Compound, System, Theory, Remark, Threshold recoil energy Eth [eV], Ratio of threshold recoil energy to frozen-atom removal energy
"initially bare TiN(100), then modified (N replaced by 3 F: 2.8 per nm²)", "recoil ejection of F from the surface, kick along the outward normal to the F atom, which has 4 F-Ti bonds to the surface and lies 2.13 Å below the highest atom, 0.71 nm² cell at 0 K", r²SCAN molecular dynamics, "not checked against measurements; the fragment may still share charge with the slab where its flight was stopped; a weaker kick sends it skimming sideways, and might free it in the end", 7.58, 1.23
H/Si0.5Ge0.5(100)-(2×1) (1 H per dimer atom) + HCl (2.4 nm⁻²), "recoil ejection of H from the surface, H atom 1.84 Å below the topmost atom, with 1 H-Ge bond to the surface, recoil along the outward surface normal, 1.22 nm² cell, 0 K", r²SCAN molecular dynamics, not checked against measurements, 3.24, 1.02
a-Si3N4 with F and NH after structural rearrangement, "recoil ejection of Si from the surface, outward normal impulse on the silicon atom, bound to the surface via 4 nitrogen neighbors and recessed 1.73 Å from the highest atom, 1.16 nm² simulation cell at 0 K", r²SCAN molecular dynamics, not checked against measurements; it probably has to squeeze past another atom; a learned potential made the glass, 18.0, 1.21